Computed values

Cl/Si(001)-(2×1) with ε∥ = −1.5%, reaction GeH4(g) + Cl* → H* + GeH3Cl(g) (exchange with a surface group; the two bonds swap partners) at a surface Si atom, 2.29 nm² surface cell by RPBE//r²SCAN+rVV10 (remark: not checked against measurements) → adsorption energy before reaction (negative if bound) 0.08 eV, reaction energy (from the separated reactants to the separated products) 0.00 eV, reaction energy (from the separated reactants to the adsorbed products, before desorption) 1.14 eV